DFT results

When the initial uptake of bis(ethylcyclopentadienyl)ruthenium with no inhibitor on bare WC(0001), ending in W versus methylated amorphous SiO2 (a model of SiOCH), with 2.8 Si-CH3 and 1.4 OH per nm² (precursor at 10 Pa) is calculated with transition-state theory on r2SCAN+rVV10 (no better than guessing on published processes) (remark: this method missed its lab check on sticking probabilities; first steps on ideal surfaces, not a film's selectivity; one patch of a glass that a learned potential made; the slab may have a lower form; this approach missed its lab check on selectivity; uptake on SiOCH may be too high; uptake on WC(0001) may be too high), the log10 of the uptake rate on WC(0001) over that on SiOCH (250 °C) is 18.6 and the log10 of the uptake rate on WC(0001) over that on SiOCH (350 °C) is 15.6.